{"formula": "HfIrAl2", "sg": "Cmcm, no. 63", "case": "Ni replacing Ir (Ni(Ir)), 1 out of 8", "xc": "r2SCAN", "energy of substitution [eV]": 0.75}
{"formula": "W5Mo7", "sg": "P2/m, no. 10", "case": "Pb replacing Mo (Pb(Mo)) (site 4 of 4), 1 out of 14", "xc": "r2SCAN+rVV10", "energy of substitution [eV]": 2.90}
{"formula": "Sr3B2O6", "sg": "R-3c, no. 167", "case": "Si replacing B (Si(B)), 1 out of 8", "xc": "PET-OMat-S (machine-learned potential)", "energy of substitution [eV]": 1.65}
{"formula": "TaIrSi", "sg": "Pnma", "case": "Nb substituting for Ta, 1 in 8", "xc": "optPBE-vdW", "remark": "doubtful: it includes the strain energy of another functional's geometry", "energy of substitution [eV]": -0.22}
{"formula": "Pd5ZnSe", "sg": "P4/mmm", "case": "Cl substituting for Se, 1 in 4", "xc": "PET-MAD-S 1.6 (machine-learned potential)", "energy of substitution [eV]": 1.20}
{"formula": "LiNbTe2", "sg": "P63/mmc, no. 194", "case": "vanadium replacing Nb, 1 out of 8", "xc": "PBEsol", "energy of substitution [eV]": 0.69}
{"formula": "zircon-type ScVO4", "case": "W replacing vanadium (W(V)), 1 out of 6", "xc": "PET-MAD-S 1.6 (machine-learned potential)", "energy of substitution [eV]": 1.46}
{"formula": "YCuSi", "sg": "P63/mmc", "case": "Sc substituting for Y, 1 in 8", "xc": "HSE06", "energy of substitution [eV]": 0.44}
{"formula": "4Hb-TaS2", "case": "Ca replacing Ta (Ca(Ta)) (site 1 of 2), 1 out of 12", "xc": "MACE-MPA-0 (machine-learned potential)", "remark": "doubtful: it includes the strain energy of another functional's geometry", "energy of substitution [eV]": 0.49}
{"formula": "YZnSn", "sg": "P63/mmc", "case": "Ca substituting for Y (next to 6 Zn), 1 in 12", "xc": "HSE06", "remark": "doubtful", "energy of substitution [eV]": 0.65}
{"formula": "InSb", "sg": "P3m1, no. 156", "case": "Ge replacing Sb (Ge(Sb)), 1 out of 18", "xc": "PET-OMAD-S (machine-learned potential)", "energy of substitution [eV]": 0.68}
{"formula": "RbTe", "sg": "Pbam, no. 55", "case": "Sr replacing Rb (Sr(Rb)), 1 out of 16", "xc": "HSE06", "energy of substitution [eV]": -0.07}
{"formula": "MgY4Zn2Al", "sg": "R-3m, no. 166", "case": "Sc replacing Y (Sc(Y)) (14-fold site), 1 out of 16", "xc": "PBEsol", "energy of substitution [eV]": 0.14}
{"formula": "cubic Laves phase TiCo2", "case": "Ca replacing Ti (Ca(Ti)), 1 out of 8", "xc": "BEEF-vdW", "energy of substitution [eV]": 1.78}
{"formula": "Rb5CoTeO2", "sg": "P4/mmm, no. 123", "case": "Ba replacing Rb (Ba(Rb)) (10-fold site), 1 out of 20", "xc": "TM", "remark": "doubtful: it includes the strain energy of another functional's geometry", "energy of substitution [eV]": -0.41}
{"formula": "FePd3", "sg": "P63/mmc, no. 194", "case": "Cu replacing Fe (Cu(Fe)), 1 out of 6", "xc": "r2SCAN", "energy of substitution [eV]": 0.47}
{"formula": "Cu2Sb-type MnAlGe", "sg": "P4/nmm, no. 129", "case": "Hg replacing Al (Hg(Al)), 1 out of 8", "xc": "PBEsol", "energy of substitution [eV]": 1.20}
{"formula": "γ-Ni2SiO4", "case": "Te replacing Ni (Te(Ni)), 1 out of 8", "xc": "PBEsol", "energy of substitution [eV]": 2.99}
{"formula": "Hf4CoBi2", "sg": "C2/c", "case": "Ru substituting for Co, 1 in 4", "xc": "PET-OMat-S (machine-learned potential)", "energy of substitution [eV]": -0.37}
{"formula": "γ′-Pt3Al", "case": "Sn replacing Pt (Sn(Pt)), 1 out of 24", "xc": "AM05", "remark": "doubtful: it includes the strain energy of another functional's geometry", "energy of substitution [eV]": -0.10}
{"formula": "Sc4SiS3", "sg": "I4/mmm, no. 139", "case": "Se replacing S (Se(S)) (site 1 of 2), 1 out of 12", "xc": "PET-OMAD-S (machine-learned potential)", "energy of substitution [eV]": 0.64}
{"formula": "Al4Zr2C5", "sg": "R-3m, no. 166", "case": "Mo replacing Zr (Mo(Zr)), 1 out of 6", "xc": "PBEsol", "energy of substitution [eV]": 2.13}
{"formula": "Sr2SbSnAs", "sg": "P-1, no. 2", "case": "Se replacing As (Se(As)), 1 out of 6", "xc": "r2SCAN+D3(BJ)-ATM", "remark": "doubtful: it includes the strain energy of another functional's geometry", "energy of substitution [eV]": -0.94}
{"formula": "Sc4P3Te", "sg": "P63/mmc", "case": "S substituting for P (site 1 of 2), 1 in 18", "xc": "PET-MAD-S 1.6 (machine-learned potential)", "energy of substitution [eV]": -0.99}
{"formula": "La2MoO5", "sg": "I4/m, no. 87", "case": "Sb replacing Mo (Sb(Mo)), 1 out of 4", "xc": "r2SCAN+rVV10", "energy of substitution [eV]": 2.42}
{"formula": "Ti2Pt2Cu2InAl", "sg": "P-4m2, no. 115", "case": "Nb replacing Ti (Nb(Ti)) (14-fold site), 1 out of 8", "xc": "HSE06", "energy of substitution [eV]": 0.76}
{"formula": "Ag2FeSnS4", "sg": "Fmm2, no. 42", "case": "Al replacing Sn (Al(Sn)), 1 out of 4", "xc": "PBEsol", "energy of substitution [eV]": -1.54}
{"formula": "tI32-BaGe3", "case": "Sr replacing Ba (Sr(Ba)) (12-fold site), 1 out of 8", "xc": "MACE-MPA-0 (machine-learned potential)", "energy of substitution [eV]": 0.07}
{"formula": "SrSn2Te3", "sg": "Pmc21", "case": "Bi substituting for Sn (6-fold site), 1 in 8", "xc": "PET-OMat-S (machine-learned potential)", "energy of substitution [eV]": 0.65}
{"formula": "V2Ir9Zn", "sg": "P4/mmm, no. 123", "case": "Cr replacing vanadium (Cr(V)), 1 out of 8", "xc": "HSE06", "energy of substitution [eV]": 2.64}
{"formula": "In3Se4", "sg": "R-3m, no. 166", "case": "Lu replacing In (Lu(In)) (6-fold site), 1 out of 12", "xc": "r2SCAN+D3(BJ)", "energy of substitution [eV]": -2.75}
{"formula": "La2AgCu4Ge3", "sg": "P-4m2", "case": "Ga substituting for Ge (4-fold site), 1 in 12", "xc": "PBEsol", "energy of substitution [eV]": 0.15}